First-principles data

## LaPd6In [P4/mmm], Hg substituting for In, 1 in 4
optB88-vdW results
remark: doubtful: it includes the strain energy of another functional's geometry
substitution energy: 1.35 eV

## MAX-phase Ti₂GaC, Se substitutional on C, site fraction 1/8
LDA results
remark: doubtful: it includes the strain energy of another functional's geometry
substitution energy: 2.24 eV

## ScHfPd6 [P4/mmm], Co substituting for Pd (next to 8 Pd and 4 Sc), 1 in 24
PET-OMat-S (machine-learned potential) results
substitution energy: 1.42 eV

## Pt₁₀GeSi₄ [P1̄, triclinic], Sn substitutional on Si (site 2 of 2), site fraction 1/8
PBEsol results
substitution energy: 1.06 eV

## scandium monosulphide [P6₃/mmc, hexagonal], Ti substitutional on Sc, site fraction 1/18
optB88-vdW results
remark: doubtful: it includes the strain energy of another functional's geometry
substitution energy: 1.21 eV

## GaAl₄PAs₄ [P1, triclinic], S substitutional on As (site 4 of 4), site fraction 1/12
PBEsol results
remark: doubtful
substitution energy: -0.02 eV

## CaPd₂Sn [P6₃/mmc, hexagonal], Pb substitutional on Sn, site fraction 1/8
rev-vdW-DF2 results
remark: doubtful: it includes the strain energy of another functional's geometry
substitution energy: 0.60 eV

## V₇Pt [I4/mmm, tetragonal], Nb substitutional on vanadium (next to 4 Pt and 10 V), site fraction 1/28
PBEsol results
substitution energy: 0.14 eV

## Nb₂W₂S₅Se₃ [Pm, monoclinic], Sb substitutional on Se (site 1 of 3), site fraction 1/6
r2SCAN+D3(BJ) results
substitution energy: 2.17 eV

## LTO lanthanum copper oxide, Cl substitutional on O (6-fold site), site fraction 1/16
PBEsol results
substitution energy: 2.71 eV

## PtSi₂ [Pnnm, orthorhombic], Ga substitutional on Si, site fraction 1/16
r2SCAN-L results
substitution energy: 0.06 eV

## KHgC2N2I [Cmcm], In substituting for Hg, 1 in 6
r2SCAN results
substitution energy: 0.83 eV

## AgHgSBr [Pmma, orthorhombic], P substitutional on S, site fraction 1/8
MS-B86bl results
remark: doubtful: it includes the strain energy of another functional's geometry
substitution energy: 0.92 eV

## Ti5Mo3N4 [Pmm2], Bi substituting for Mo (site 1 of 3), 1 in 6
TM results
remark: doubtful: it includes the strain energy of another functional's geometry
substitution energy: 3.48 eV

## BaCu₂Si [R3̄m, rhombohedral], Li substitutional on Cu, site fraction 1/16
r2SCAN results
substitution energy: 0.00 eV

## chalcopyrite cadmium germanium diphosphide [I4̄2d, tetragonal], Sn substitutional on Ge, site fraction 1/8
r2SCAN results
substitution energy: 0.08 eV

## ε-Fe₅Al₈, Ni substitutional on Al (11-fold site), site fraction 1/16
r2SCAN results
substitution energy: -0.43 eV

## BaCaNi₂Si₂ [P4mm, tetragonal], K substitutional on Ba, site fraction 1/4
MACE-MPA-0 (machine-learned potential) results
remark: doubtful: it relaxed to a cell whose proportions differ from the given one's by over 8%
substitution energy: 0.99 eV

## MgHgTe₂ [Pmn2₁, orthorhombic], In substitutional on Hg, site fraction 1/8
PBEsol results
substitution energy: 0.35 eV

## copper aluminum sulfide [P4̄m2, tetragonal], Te substitutional on S, site fraction 1/32
r2SCAN+rVV10 results
substitution energy: 1.74 eV

## TiSn₂S₂Se₄ [Cm, monoclinic], Bi substitutional on Se (site 1 of 4), site fraction 1/12
r2SCAN+D3(BJ)+SOC results
remark: doubtful: it includes the strain energy of another functional's geometry
substitution energy: 1.13 eV

## CsCaAt3 [P63/mmc], Rb substituting for Cs, 1 in 6
PBEsol results
remark: doubtful: a reported test of magnetic order or of stability may not show what is said of it
substitution energy: 0.32 eV

## Mo₃VSe₃Te₅ [P3m1, trigonal], Cr substitutional on Mo (site 2 of 3), site fraction 1/9
optB88-vdW results
remark: doubtful: it includes the strain energy of another functional's geometry
substitution energy: 0.76 eV

## Mg₉Si₅ [P6₃/m, hexagonal], Au substitutional on Mg (4-fold site), site fraction 1/18
TM results
remark: doubtful: it includes the strain energy of another functional's geometry
substitution energy: -0.04 eV

## Ga₂AlPAs₂ [Cm, monoclinic], Se substitutional on As, site fraction 1/10
PBEsol results
remark: doubtful: it relaxed to a cell whose proportions differ from the given one's by over 8%
substitution energy: 0.44 eV

## Ag2ZnSnS4 [I-42m], Au substituting for Ag, 1 in 8
r2SCAN results
substitution energy: 0.56 eV

## Ag₂Cu [P3̄m1, trigonal], Li substitutional on Ag (site 1 of 3), site fraction 1/24
SevenNet-0 (machine-learned potential) results
substitution energy: -0.60 eV

## 2H-tungsten(IV) selenide, Al substitutional on W, site fraction 1/8
HSE06+D3(BJ) results
substitution energy: 3.11 eV

## CdHg3STe3 [Amm2], Cl substituting for S, 1 in 4
r2SCAN results
substitution energy: -0.22 eV

## molybdenum diphosphide [Cmc2₁, orthorhombic], Ta substitutional on Mo, site fraction 1/12
HSE06 results
substitution energy: -0.06 eV

## V₂WMoSi₈ [P2/m, monoclinic], Hf substitutional on vanadium (site 2 of 2), site fraction 1/4
TM results
remark: doubtful: it includes the strain energy of another functional's geometry
substitution energy: 0.79 eV

## Ca₅SbP₂ [Fmmm, orthorhombic], Te substitutional on P, site fraction 1/8
LDA results
substitution energy: -0.05 eV